Calculated properties

| formula | case | functional | remark | mixing energy relative to isostructural InGaO<sub>2</sub> and NaGaO<sub>2</sub> sheets [meV/atom] |
|---|---|---|---|---|
| NaIn<sub>2</sub>Ga<sub>3</sub>O<sub>6</sub> | two-dimensional crystal | PBE | doubtful: the cell and its end members may not have kept one structure | -66.90 |